Simulation summary

With r2SCAN+rVV10, we obtain for a top Al atom (originally bonded to 3 F and 3 O) carrying 1 CH3COO (the surface has 1 F fewer) on fluorinated α-phase Al2O3(0001) with 10.2 F per square nanometre (on a reconstructed surface, cell area 1.37 nm²) (remark: the surface has many rebuilt forms, and lower ones may exist) a Bader charge on Al of 2.62 e, a total Bader charge on the ligands of -0.83 e, an outward movement of the Al atom of 0.07 Å, a shortest aluminum–surface bond length of 1.76 Å and a number of bonds anchoring the aluminum atom to the surface that remain of 5.